{"formula": "amorphous 2:1:1 indium-gallium-zinc oxide", "case": "18 Zn atoms, defect-free, quenched sample 6", "xc": "LAK on r2SCAN geometries", "remark": "such values missed their lab check; a learned potential made the glass", "avg. ⁶⁷Zn QCC magnitude (C_Q, all sites) [MHz]": 24.9, "average absolute ⁶⁷Zn NQCC (C_Q) across the 13 sites bonded to 4 O atoms [MHz]": 26.2, "average absolute ⁶⁷Zn NQCC (C_Q) across the 4 sites bonded to 5 O atoms [MHz]": 13.5}
{"formula": "a-InGaZnO₄ (low density, 5.24 g/cc)", "case": "24 Zn atoms, defect-free, quenched sample 6", "xc": "r2SCAN", "remark": "such values missed their lab check; a learned potential made the glass", "avg. ⁶⁷Zn QCC magnitude (C_Q, all sites) [MHz]": 27.6, "average absolute ⁶⁷Zn NQCC (C_Q) across the 3 sites bonded to 3 O atoms [MHz]": 49.9, "average absolute ⁶⁷Zn NQCC (C_Q) across the 18 sites bonded to 4 O atoms [MHz]": 25.3, "average absolute ⁶⁷Zn NQCC (C_Q) across the 3 sites bonded to 5 O atoms [MHz]": 18.6}
{"formula": "amorphous In-Ga-Zn oxide (In:Ga:Zn = 1:1:4)", "case": "48 Zn atoms, defect-free, quenched sample 2", "xc": "r2SCAN with semicore states", "remark": "such values missed their lab check; a learned potential made the glass", "avg. ⁶⁷Zn QCC magnitude (C_Q, all sites) [MHz]": 21.4, "average absolute ⁶⁷Zn NQCC (C_Q) across the 42 sites bonded to 4 O atoms [MHz]": 22.0, "average absolute ⁶⁷Zn NQCC (C_Q) across the 6 sites bonded to 5 O atoms [MHz]": 16.8}
{"formula": "amorphous 1:3:6 indium-gallium-zinc oxide", "case": "42 Zn atoms, defect-free, quenched sample 1", "xc": "r2SCAN", "remark": "such values missed their lab check; a learned potential made the glass", "avg. ⁶⁷Zn QCC magnitude (C_Q, all sites) [MHz]": 22.4, "average absolute ⁶⁷Zn NQCC (C_Q) across the 30 sites bonded to 4 O atoms [MHz]": 22.0, "average absolute ⁶⁷Zn NQCC (C_Q) across the 10 sites bonded to 5 O atoms [MHz]": 17.9}
{"formula": "amorphous 1:3:2 indium-gallium-zinc oxide", "case": "24 Zn atoms, defect-free, quenched sample 2", "xc": "r2SCAN", "remark": "such values missed their lab check; a learned potential made the glass", "avg. ⁶⁷Zn QCC magnitude (C_Q, all sites) [MHz]": 22.2, "average absolute ⁶⁷Zn NQCC (C_Q) across the 19 sites bonded to 4 O atoms [MHz]": 22.7, "average absolute ⁶⁷Zn NQCC (C_Q) across the 4 sites bonded to 5 O atoms [MHz]": 22.8}
{"formula": "amorphous In-Ga-Zn oxide (In:Ga:Zn = 3:1:2)", "case": "24 Zn atoms, defect-free, quenched sample 1", "xc": "r2SCAN", "remark": "such values missed their lab check; a learned potential made the glass", "avg. ⁶⁷Zn QCC magnitude (C_Q, all sites) [MHz]": 18.9, "average absolute ⁶⁷Zn NQCC (C_Q) across the 21 sites bonded to 4 O atoms [MHz]": 18.9, "average absolute ⁶⁷Zn NQCC (C_Q) across the 3 sites bonded to 5 O atoms [MHz]": 18.6}
{"formula": "a-In-Zn-O (cation ratio In:Zn = 1:2)", "case": "48 Zn atoms, defect-free, quenched sample 2", "xc": "r2SCAN with semicore states", "remark": "such values missed their lab check; a learned potential made the glass", "avg. ⁶⁷Zn QCC magnitude (C_Q, all sites) [MHz]": 22.9, "average absolute ⁶⁷Zn NQCC (C_Q) across the 39 sites bonded to 4 O atoms [MHz]": 23.0, "average absolute ⁶⁷Zn NQCC (C_Q) across the 7 sites bonded to 5 O atoms [MHz]": 13.8}
{"formula": "amorphous 5:1:6 indium-gallium-zinc oxide", "case": "36 Zn atoms, defect-free, quenched sample 3", "xc": "HSE06 on r2SCAN geometries", "remark": "such values missed their lab check; a learned potential made the glass", "avg. ⁶⁷Zn QCC magnitude (C_Q, all sites) [MHz]": 21.1, "average absolute ⁶⁷Zn NQCC (C_Q) across the 29 sites bonded to 4 O atoms [MHz]": 20.9, "average absolute ⁶⁷Zn NQCC (C_Q) across the 7 sites bonded to 5 O atoms [MHz]": 22.2}
{"formula": "a-Ga-Zn-O (cation ratio Ga:Zn = 2:1)", "case": "24 Zn atoms, defect-free, quenched sample 2", "xc": "r2SCAN", "remark": "such values missed their lab check; a learned potential made the glass", "avg. ⁶⁷Zn QCC magnitude (C_Q, all sites) [MHz]": 25.2, "average absolute ⁶⁷Zn NQCC (C_Q) across the 18 sites bonded to 4 O atoms [MHz]": 24.4, "average absolute ⁶⁷Zn NQCC (C_Q) across the 5 sites bonded to 5 O atoms [MHz]": 20.8}
{"formula": "amorphous In-Ga-Zn oxide (In:Ga:Zn = 3:1:1)", "case": "14 Zn atoms, defect-free, quenched sample 3", "xc": "r2SCAN", "remark": "such values missed their lab check; a learned potential made the glass", "avg. ⁶⁷Zn QCC magnitude (C_Q, all sites) [MHz]": 25.2, "average absolute ⁶⁷Zn NQCC (C_Q) across the 12 sites bonded to 4 O atoms [MHz]": 24.9}
{"formula": "a-In-Zn-O (cation ratio In:Zn = 1:1)", "case": "36 Zn atoms, defect-free, quenched sample 3", "xc": "LAK on r2SCAN geometries", "remark": "such values missed their lab check; a learned potential made the glass", "avg. ⁶⁷Zn QCC magnitude (C_Q, all sites) [MHz]": 19.3, "average absolute ⁶⁷Zn NQCC (C_Q) across the 26 sites bonded to 4 O atoms [MHz]": 20.6, "average absolute ⁶⁷Zn NQCC (C_Q) across the 10 sites bonded to 5 O atoms [MHz]": 15.8}
{"formula": "amorphous In-Zn oxide (In:Zn = 1:3)", "case": "54 Zn atoms, defect-free, quenched sample 1", "xc": "r2SCAN", "remark": "such values missed their lab check; a learned potential made the glass", "avg. ⁶⁷Zn QCC magnitude (C_Q, all sites) [MHz]": 20.8, "average absolute ⁶⁷Zn NQCC (C_Q) across the 48 sites bonded to 4 O atoms [MHz]": 20.9, "average absolute ⁶⁷Zn NQCC (C_Q) across the 5 sites bonded to 5 O atoms [MHz]": 13.4}
{"formula": "amorphous 10:1:1 indium-gallium-zinc oxide", "case": "6 Zn atoms, defect-free, quenched sample 3", "xc": "HSE06 on r2SCAN geometries", "remark": "such values missed their lab check; a learned potential made the glass", "avg. ⁶⁷Zn QCC magnitude (C_Q, all sites) [MHz]": 16.3, "average absolute ⁶⁷Zn NQCC (C_Q) across the 3 sites bonded to 4 O atoms [MHz]": 19.5, "average absolute ⁶⁷Zn NQCC (C_Q) across the 3 sites bonded to 5 O atoms [MHz]": 13.2}
{"formula": "amorphous 4:2:3 indium-gallium-zinc oxide", "case": "defect-free", "xc": "HSE06 on r2SCAN geometries", "remark": "such values missed their lab check; a learned potential made the glass", "mean size of the quadrupole coupling C_Q of ⁶⁷Zn (highest of 6 quenched samples) [MHz]": 24.5, "scatter (1σ) of the mean size of the quadrupole coupling C_Q of ⁶⁷Zn (over 6 quenched samples) [MHz]": 1.8, "mean size of the quadrupole coupling C_Q of ⁷¹Ga (mean over 6 quenched samples) [MHz]": 16.1, "mean size of the quadrupole coupling C_Q of ⁷¹Ga (lowest of 6 quenched samples) [MHz]": 14.4, "mean size of the quadrupole coupling C_Q of ⁷¹Ga (highest of 6 quenched samples) [MHz]": 18.3, "scatter (1σ) of the mean size of the quadrupole coupling C_Q of ⁷¹Ga (over 6 quenched samples) [MHz]": 1.3}